First-principles data

According to r2SCAN+rVV10, the band of the Si-O stretch of O bonded to two Si (mixed with the O-Si stretch of SiH3 bonded to O; umbrella of SiH3 bonded to O; one mode per cell) at the reacting site before the step O-H* + O-SiH3* → (O)2SiH2* + H2 (earlier: SiH3(NiPr2) binds at O-H and loses NiPr2 as HNiPr2) on a-SiO₂ terminated by OH at an areal density of 4.1 nm⁻² (1.5 nm² surface cell) (remark: one small patch, and a learned potential made the glass) has a d_avg of the bonds involved in the stretching mode of 1.627 Å, a Cartesian spring constant between the bonded atoms along the internuclear axis of 24.4 eV/Å² and a contribution of the assigned motion to the band of 31 %.
According to r2SCAN+rVV10, the band of the C-H stretch of CH2 bonded to C and N (the higher in wavenumber of 2 such; one mode per cell) at the reacting site after the step Si-H* + Hf(NEtMe)4 → Si-NEtMe* + HfH(NEtMe)3 on dimerized Si(100) slab (2×1 reconstruction, one terminal H per dimer atom) (1.2 nm² surface cell) (remark: the product may have lower forms) has a d_avg of the bonds involved in the stretching mode of 1.099 Å and a Cartesian spring constant between the bonded atoms along the internuclear axis of 27.8 eV/Å².